First-principles data

DFT-PBEsol gives an atomically thin sheet of ReMoSe4 a density of states within about 0.2 eV of the Fermi level of 0.465 states/eV per atom.